r²SCAN+rVV10 predicts that SnCaGe2Se4 (P4/mmm) has a modulus of elasticity in shear of 35 GPa and an elastic modulus (E) of 87 GPa.

PBEsol predicts that AcVGe3 (P63/mmc) has a modulus of elasticity in shear of 74 GPa and an elastic modulus (E) of 180 GPa.